DFT results

W4Ta [I4/m, no. 87], (100) face; r2SCAN; work function 4.38 eV
Ir2W [Cmcm, no. 63], (010) face; r2SCAN; work function 5.01 eV
SnCu2Th2 [P4/mbm, no. 127], (211) face; r2SCAN; work function 3.46 eV
Rh3Ca2Si [R-3m, no. 166], (0001) face; r2SCAN; work function 2.56 eV
Mn2Pd7Sn3 [I4/mmm], (101) surface; r2SCAN; work function 4.48 eV
GaPt3Pd6 [P2_1/m, no. 11], (001) face; r2SCAN; work function 4.84 eV
IrTm [Pm-3m, no. 221], (110) face; r2SCAN; work function 3.94 eV
MgScB [P-3m1, no. 164], (0001) face; r2SCAN; work function 3.96 eV
PdRuNb6 [Pm-3, no. 200], (321) face; r2SCAN; work function 3.86 eV
Au2TlBi2 [P4/nmm], (102) surface; r²SCAN+rVV10; work function 4.30 eV
platinum monoxide [P4_2/mmc, no. 131], (210) face; r2SCAN; work function 5.80 eV
SnInPd4Mn2 [R-3m, no. 166], (01-18) face; r2SCAN; work function 4.44 eV
MgZrPt6 [P4/mmm], (111) surface; r2SCAN; work function 4.69 eV
Al4Nb2Sc [I4/mmm, no. 139], (321) face; r2SCAN; work function 4.06 eV
Zn2PdBa3 [Pnma, no. 62], (100) face; r2SCAN; work function 2.46 eV
full-Heusler MnCo2Sb, (311) face; r2SCAN; work function 4.17 eV